crystal & case & method & remark & shortest pseudocubic lattice parameter [Å] & intermediate pseudo-cubic cell parameter [Å] & longest cell edge in the pseudocubic setting [Å] \\
\hline
P21/c ZrO$_{2}$ with 12.5% of the cations replaced by Y and 12.5% by Ta & zero stress, one Zr$_{24}$Y$_{4}$Ta$_{4}$O$_{64}$ special quasirandom structure (SQS) & r²SCAN & not checked against measurements & 5.161 & 5.239 & 5.335 \\